Computed values

Within LAK on r²SCAN geometries, the 102 O atoms in a-InGaZnO (In:Ga:Zn = 4:1:1) (undefected host, quenched structure no. 7) (remark: such values missed their lab check; a learned potential made the glass) is found to have an overall mean magnitude of the ¹⁷O NMR quadrupolar coupling C_Q of 3.33 MHz, a ¹⁷O QCC C_Q (mean magnitude over the 45 oxygen atoms coordinated to 3 metal centers) of 4.38 MHz and a ¹⁷O QCC C_Q (mean magnitude over the 57 oxygen atoms coordinated to 4 metal centers) of 2.49 MHz. The 78 O atoms in a-InZnO (In:Zn = 1:5) (undefected host, quenched structure no. 4) was studied in LAK on r²SCAN geometries (remark: such values missed their lab check; a learned potential made the glass), where its overall mean magnitude of the ¹⁷O NMR quadrupolar coupling C_Q equals 2.34 MHz, its ¹⁷O QCC C_Q (mean magnitude over the 4 oxygen atoms coordinated to 3 metal centers) equals 3.68 MHz and its ¹⁷O QCC C_Q (mean magnitude over the 72 oxygen atoms coordinated to 4 metal centers) equals 2.29 MHz. a-InGaO (In:Ga = 1:1) (defect-free) was studied in HSE06 on r²SCAN geometries (remark: such values missed their lab check; a learned potential made the glass), where its ¹⁷O NMR quadrupolar coupling C_Q (mean absolute value, averaged over 8 melt-quench models) equals 4.37 MHz, its lower end of the range of mean ¹⁷O C_Q magnitudes across 8 quenched samples equals 4.10 MHz, its average absolute oxygen-17 quadrupole coupling constant C_Q (largest of 8 quenched samples) equals 4.62 MHz, its 1σ inter-sample scatter of the mean ¹⁷O NQCC magnitude, C_Q, over 8 quenched models equals 0.19 MHz, its mean size of the quadrupole coupling C_Q of ⁷¹Ga, mean over 8 quenched samples equals 17.2 MHz and its gallium-71 mean absolute C_Q (min of 8 quenched samples) equals 15.9 MHz. The 81 O atoms in a-InZnO (In:Zn = 1:3) (undefected host, quenched structure no. 5) was studied in r²SCAN with semicore states (remark: such values missed their lab check; a learned potential made the glass), where its overall mean magnitude of the ¹⁷O NMR quadrupolar coupling C_Q equals 2.36 MHz, its ¹⁷O QCC C_Q (mean magnitude over the 9 oxygen atoms coordinated to 3 metal centers) equals 3.89 MHz, its ¹⁷O QCC C_Q (mean magnitude over the 68 oxygen atoms coordinated to 4 metal centers) equals 2.17 MHz and its ¹⁷O QCC C_Q (mean magnitude over the 4 oxygen atoms coordinated to 5 metal centers) equals 2.16 MHz. Within r²SCAN with semicore states, the 84 O atoms in a-InGaZnO (In:Ga:Zn = 1:3:6) (undefected host, quenched structure no. 8) (remark: such values missed their lab check; a learned potential made the glass) is found to have an overall mean magnitude of the ¹⁷O NMR quadrupolar coupling C_Q of 3.74 MHz, a ¹⁷O QCC C_Q (mean magnitude over the 47 oxygen atoms coordinated to 3 metal centers) of 4.72 MHz and a ¹⁷O QCC C_Q (mean magnitude over the 37 oxygen atoms coordinated to 4 metal centers) of 2.51 MHz. Within LAK on r²SCAN geometries, a-InGaZnO (In:Ga:Zn = 1:1:2) (defect-free) (remark: such values missed their lab check; a learned potential made the glass) is found to have a ¹⁷O NMR quadrupolar coupling C_Q (mean absolute value, averaged over 8 melt-quench models) of 3.28 MHz, a lower end of the range of mean ¹⁷O C_Q magnitudes across 8 quenched samples of 3.09 MHz, an average absolute oxygen-17 quadrupole coupling constant C_Q (largest of 8 quenched samples) of 3.42 MHz, a 1σ inter-sample scatter of the mean ¹⁷O NQCC magnitude, C_Q, over 8 quenched models of 0.09 MHz, a mean size of the quadrupole coupling C_Q of ⁶⁷Zn, mean over 8 quenched samples of 22.8 MHz and a mean size of the quadrupole coupling C_Q of ⁶⁷Zn, lowest of 8 quenched samples of 20.5 MHz. a-InGaZnO (In:Ga:Zn = 3:1:1) (defect-free) was studied in LAK on r²SCAN geometries (remark: such values missed their lab check; a learned potential made the glass), where its ¹⁷O NMR quadrupolar coupling C_Q (mean absolute value, averaged over 8 melt-quench models) equals 3.12 MHz, its lower end of the range of mean ¹⁷O C_Q magnitudes across 8 quenched samples equals 2.87 MHz, its average absolute oxygen-17 quadrupole coupling constant C_Q (largest of 8 quenched samples) equals 3.31 MHz, its 1σ inter-sample scatter of the mean ¹⁷O NQCC magnitude, C_Q, over 8 quenched models equals 0.14 MHz, its mean size of the quadrupole coupling C_Q of ⁶⁷Zn, mean over 8 quenched samples equals 22.6 MHz and its mean size of the quadrupole coupling C_Q of ⁶⁷Zn, lowest of 8 quenched samples equals 19.8 MHz. Within r²SCAN with semicore states, the 108 O atoms in a-InGaO (In:Ga = 3:1) (undefected host, quenched structure no. 5) (remark: such values missed their lab check; a learned potential made the glass) is found to have an overall mean magnitude of the ¹⁷O NMR quadrupolar coupling C_Q of 3.13 MHz, a ¹⁷O QCC C_Q (mean magnitude over the 41 oxygen atoms coordinated to 3 metal centers) of 4.53 MHz and a ¹⁷O QCC C_Q (mean magnitude over the 66 oxygen atoms coordinated to 4 metal centers) of 2.29 MHz.